DFT results

ordered YSc3Sb3.5As0.5 [Imm2] by PBEsol -> energy of mixing from YSc3Sb4 and YSc3As4 in the Cmmm structure 10.32 meV/atom
ordered YSc3Sb0.5As3.5 [Imm2] by PBEsol -> energy of mixing from YSc3Sb4 and YSc3As4 in the Cmmm structure 20.01 meV/atom